At the DFT-PBEsol level, CsHHfF6 (space group P1, no. 1) (remark: doubtful) shows a lattice constant a of 5.133 Å and a lattice constant b of 5.516 Å.

At the PET-MAD-S 1.6 (machine-learned potential) level, the Hf-Ti-Zn-Ga compound HfTiZnGa (space group I-4m2, no. 119) shows a shear modulus (Hill average) of 60.36 GPa, a Young's modulus (Hill average) of 153.1 GPa, an elastic constant C11 of 173.7 GPa, an elastic constant C12 of 72.62 GPa, an elastic constant C13 of 83.15 GPa and an elastic constant C33 of 165.7 GPa.

At the DFT-PBEsol level, CdHgBe5S7 (cadmium mercury beryllium sulfide) (space group R3m, no. 160) shows a hole mass (harmonic mean over directions) of 0.722 m_e, a shear modulus (Hill average) of 41.39 GPa, a Young's modulus (Hill average) of 106.0 GPa, an elastic constant C11 of 130.3 GPa and an elastic constant C12 of 45.67 GPa.

According to DFT-r2SCAN, Rb2LiIrBr6 (rubidium lithium iridium bromide) (space group P-3m1, no. 164) (remark: without LO-TO splitting) has a highest zone-center phonon frequency of 272 cm-1.

At the DFT-r2SCAN level, AuGeBi (space group P3m1) shows a volume of 24.1 Å³/atom.

At the PBEsol+DMFT level, CuNiSb (copper nickel antimonide) (space group P4/nmm, no. 129) (with the lattice vectors of RhNiSb) shows a theoretical band gap of 0.00 eV.

According to DFT-PBEsol, the Ta-W-Mo compound Ta3WMo2 (space group P4/mmm, no. 123) has a lowest optical phonon at the zone centre (negative if imaginary) of 70.35 cm⁻¹.

According to DFT (LDA), D03 Fe3Ga (space group Fm-3m) (at 6 GPa) has a theoretical band gap of 0.00 eV.

According to vdW-DF2, Zr2CuH2 (zirconium copper hydride) (space group I4/mmm, no. 139) has a volume of 13.4 Å³/atom.

According to N12-SX, RbScCdBr6 (space group P312) has a theoretical band gap of 4.20 eV.

At the DFT (LDA) level, CBiO3 (space group R-3m, no. 166) shows a theoretical smallest direct gap of 1.635 eV.

At the DFT-r2SCAN level, K2Li2ZrSe4 (potassium lithium zirconium selenide) (space group C2/m, no. 12) shows a lattice constant a of 15.01 Å, a lattice constant b of 4.057 Å, a lattice constant c of 7.708 Å, a density of 3.763 g/cm³, a mean distance to the nearest neighbour of 2.696 Å and a β of the conventional cell of 110.2 °.

According to DFT-HSE06, CoPdGe4 (cobalt palladium germanide) (space group R-3m, no. 166) (biaxially strained by -2% in the (0001) plane) has a theoretical band gap of 0.00 eV.

According to optPBE-vdW, IrSnSe4 (space group P-1) has a density of states within about 0.4 eV of the Fermi level of 0.671 states/eV per atom.

According to HISS, the Mn-Ni-Ir-Pt compound MnNiIrPt (space group Pmmm, no. 47) (with the lattice vectors of VNiIrPt) has a theoretical band gap of 0.00 eV.

At the DFT-r2SCAN level, GaAl2P3 (gallium aluminum phosphide) (space group P3m1, no. 156) (at 1.5 GPa) shows a lattice constant a of 3.844 Å, a lattice constant c of 9.412 Å, a density of 2.986 g/cm³, a mean distance to the nearest neighbour of 2.353 Å, a shortest distance from Al to its first shell of neighbours of 2.352 Å and a longest distance from Al to its first shell of neighbours of 2.358 Å.